Calculated properties

When InPd₆Au (space group P4/mmm, #123) is calculated with DFT (r2SCAN), the formation energy is -0.28 eV/atom. When W3MoSi8 (space group C2/m) (at 4 GPa) is calculated with DFT (PBEsol), the volume is 13.2 Å³/atom.